an isolated pair of neutral Ne and Ti atoms, lowest electronic state found, spin-unrestricted by scalar-relativistic PBE0 (remark: unlike r2SCAN's) => net unpaired electron count at an internuclear distance of 1.8 Å 2, net unpaired electron count at an internuclear distance of 2 Å 2, net unpaired electron count at an internuclear distance of 2.8 Å 2
gas-phase reaction BCl → B + Cl by PBE0-D3(BJ) => reactant B-Cl distance to the leaving group 1.717 angstrom, overall Wiberg-Mayer bond order between the leaving ligand and the rest of the complex 1.60, relaxed force constant of the breaking bond 348 N/m, total Bader charge of the departing ligand in the reactant complex -0.76 e, electronic bond dissociation energy without fragment relaxation 515 kJ mol⁻¹
amorphous mixed oxide of indium, gallium and zinc in the atomic proportions 4:2:3, In atom (bonded to 6 O; 3.67 Å from the defect) at an O vacancy (charge +2; the missing O was bonded to 4 In; nearest metals In at 2.3 Å, In at 2.3 Å, In at 2.6 Å, In at 2.6 Å and In at 3.3 Å) by r2SCAN meta-GGA (remark: not checked against measurements; a learned potential made the glass; without the cell's charged background, about 0.2 eV higher per unit of positive charge; with the core hole its sign may differ) => initial-state In 1s core-level shift (CLS) from the mean In binding energy in the defect-free film 0.31 eV, initial-state chemical shift of the In 1s XPS binding energy from the same atom's defect-free value 0.23 eV
zinc-blende BP in F-43m, O on P's site, charge -1, O relaxed off the site, no free-carrier scattering, 1e20 defects/cm³ by r2SCAN + T-matrix and Boltzmann transport (remark: this method missed its lab check on dopants that give free carriers) => defect contribution to the mean phonon scattering rate at 1.5 THz 0.18 ns⁻¹, defect contribution to the mean phonon scattering rate at 2 THz 0.62 ns⁻¹, defect contribution to the mean phonon scattering rate at 3 THz 3.9 ns⁻¹, defect contribution to the mean phonon scattering rate at 4 THz 19 ns⁻¹, defect contribution to the mean phonon scattering rate at 6 THz 190 ns⁻¹, defect contribution to the mean phonon scattering rate at 8 THz 120 ns⁻¹
electron-impact cracking of CF3CF2CH3 gas to CH3CFCF3⁺ + F + 2e⁻, parent molecule: 1,1,1,2,2-pentafluoropropane by r2SCAN-D4//ωB97X-D3(BJ) => minimum energy thermochemically required for the reaction at 0 K 13.47 eV
brookite TiO2:Ge (3 Ge_Ti in 8 f.u.), single stress-free SQS cell, P1 by HSE06 on r2SCAN+rVV10 geometries (remark: not checked against measurements; the brookite cell's phonons weren't tested) => theoretical electronic band gap 4.17 eV
gaseous Se2⁺, doublet, cation of: diselenium by ωB97X-D3(BJ) => Se–Se interatomic distance 2.065 angstrom
HfSiO4 in I41/amd, Si on Hf's site, charge 0, atom: Si with 5 O at 1.77 to 1.89 Å and 1 Si at 2.57 Å, part of the defect by HSE06 ΔSCF on r2SCAN geometries (remark: such values missed their lab check; the frozen core may make Si's shifts 10 to 20% too large) => Si 2p binding energy shift with respect to the pristine bulk 2.59 eV